PBEsol run on indium gallium aluminum phosphide In₂GaAlP₄ [Pm, monoclinic], -3% strain applied along the [010] axis finished: lowest optical phonon at the zone centre (negative if imaginary) = 48.60 cm⁻¹
r²SCAN+SOC run on scandium aluminum silicide ScAlSi [I4₁md, tetragonal] finished: calculated band gap = 0.00 eV
HSE06 run on molybdenum vanadium carbide MoVC [Cmmm, orthorhombic] finished: calculated band gap = 0.00 eV; vs lab value: MoVC (hexagonal): band gap = 0 eV (a metal, no gap)
r²SCAN run on cobalt platinum nickel silicide CoPt₂NiSi₂ [R3m, rhombohedral], +1.5% isotropic strain within the (0001) plane finished: lattice constant a = 3.864 Å, lattice constant c = 19.13 Å, density = 11.36 g/cm³, mean distance to the nearest neighbour = 2.284 Å, shortest distance from Ni to its first shell of neighbours = 2.236 Å, longest distance from Ni to its first shell of neighbours = 2.335 Å
r²SCAN run on RaMg₂SeS₂ [Immm, orthorhombic] finished: lattice constant a = 4.231 Å, lattice constant b = 5.326 Å, lattice constant c = 13.31 Å, density = 4.624 g/cm³, mean distance to the nearest neighbour = 2.669 Å
BEEF-vdW run on Bi2Sb4O8S [P-1] finished: volume = 21.1 Å³/atom
r²SCAN run on Al₄NAs₂Sb [I4̄, tetragonal] finished: mean electron mass = 0.16 m_e
PET-OMAD-S (machine-learned potential) run on GeNb₃C₃Sn [R3m, rhombohedral] finished: volume = 16.1 Å³/atom
HSE06 run on copper aluminum tin selenide CuAlSnSe₄ [I4̄, tetragonal], -1% isotropic strain within the (001) plane finished: lattice constant a = 5.604 Å, lattice constant c = 11.21 Å, density = 4.954 g/cm³, mean distance to the nearest neighbour = 2.431 Å, shortest distance from Al to its first shell of neighbours = 2.403 Å, longest distance from Al to its first shell of neighbours = 2.403 Å
PBEsol run on Hf-V-Rh compound Hf₂V₃Rh [R3̄m, rhombohedral] finished: lowest optical phonon at the zone centre (negative if imaginary) = 135.1 cm⁻¹, resistivity from phonons at 300 K (in the basal plane) = 33.44 μΩ cm, resistivity from phonons at 300 K (along c) = 25.71 μΩ cm, electron-phonon coupling constant λ = 0.240, electrons' mean free path at 300 K = 6.727 nm
PBEsol run on zirconium nickel germanide Zr₄NiGe [I422, tetragonal] finished: energy of formation = -0.54 eV/atom
PBEsol run on cesium gold copper arsenide Cs₄AuCuAs₂ [C2/m, monoclinic], -1.5% strain applied along the [100] axis (remark: doubtful) finished: static permittivity = 14.1
r²SCAN+D3(BJ) run on lanthanum yttrium oxide LaYO₃ [P6̄m2, hexagonal] finished: volume = 20.5 Å³/atom
rVV10 run on ordered Al₀.₇₅In₀.₂₅Se₂ [Cm, monoclinic] (remark: doubtful) finished: mean electron mass = 0.73 m_e
r²SCAN run on GdFe2 [Fd-3m] (remark: not the ground state) finished: density of states within about 0.2 eV of the Fermi level = 0.932 states/eV per atom, spin polarisation near the Fermi level = -66.53 %, largest spin moment on one atom = 6.625 μB
LDA run on MgHg3O4 [Cmmm] (remark: doubtful: it includes the strain energy of another functional's geometry) finished: energy of formation = -1.03 eV/atom
PET-OMAD-S+D3(BJ) (machine-learned potential) run on YSc4GaN6 [Pmmm] finished: lowest optical phonon at the zone centre (negative if imaginary) = 28.04 cm⁻¹
M08-SO run on rutile SnO₂ finished: calculated smallest direct gap = 6.174 eV; vs lab value: band gap = 3.7 eV (rutile, 0 K)
PBEsol run on tantalum oxide Ta₂O₅ [Cmmm, orthorhombic], strained +3% in shear between [001] and [100] finished: energy relative to the unstrained cell = 2.433 meV/atom, shear stress = 1.875 GPa
PBEsol run on Ta-V-Cu-Zn compound TaVCu₆Zn₄ [I4/mmm, tetragonal], strained +1.2% in shear between [110] and [001] finished: density of states within about 0.4 eV of the Fermi level = 0.488 states/eV per atom, energy relative to the unstrained cell = 0.566 meV/atom, shear stress = 1.200 GPa
LDA run on AgCuTlInSe4 [I-4] finished: energy of formation = -0.28 eV/atom
r²SCAN+SOC run on Ti-Co compound Ti₅Co [P4/mmm, tetragonal] finished: density of states within about 0.2 eV of the Fermi level = 1.116 states/eV per atom, largest spin moment on one atom = 1.188 μB, largest orbital moment on one atom, in size = 0.036 μB
PBEsol run on Cs₂Rb₂NaLi₃S₄ [Fmm2, orthorhombic] finished: mean electron mass = 0.30 m_e
PET-OMat-S (machine-learned potential) run on Ta-Co-Rh compound TaCoRh [C2/m, monoclinic], -1.5% biaxial strain parallel to (001), zero out-of-plane strain (remark: without LO-TO splitting) finished: top optical phonon = 251 cm-1